{"compound": "PdFe₅", "space_group": "P6̄m2", "method": "EAM (force field)", "remark": "without LO-TO splitting", "highest optical phonon frequency at Γ [cm⁻¹]": 251}
{"compound": "Ta3CP2", "space_group": "R32", "method": "PBEsol", "D(E) averaged from about 0.2 eV below to about 0.2 eV above EF [states/eV per atom]": 0.667, "Voigt–Reuss–Hill shear modulus [GPa]": 108.2, "E_VRH [GPa]": 281.3, "elastic stiffness coefficient c11 [GPa]": 325.2, "elastic stiffness coefficient c12 [GPa]": 174.9, "elastic stiffness coefficient c13 [GPa]": 170.3}
{"compound": "Mo4S5Se3", "space_group": "P3m1", "method": "GFN1-xTB (tight binding)", "remark": "doubtful: it relaxed to a cell whose proportions differ from the given one's by over 8%", "V/N [Å³/atom]": 18.7}
{"compound": "In₂NP", "space_group": "P4̄m2", "method": "PET-OMAD-S (machine-learned potential)", "Voigt–Reuss–Hill shear modulus [GPa]": 38.97, "E_VRH [GPa]": 102.3, "elastic stiffness coefficient c11 [GPa]": 169.7, "elastic stiffness coefficient c12 [GPa]": 36.29, "elastic stiffness coefficient c13 [GPa]": 70.82, "elastic stiffness coefficient c33 [GPa]": 124.8}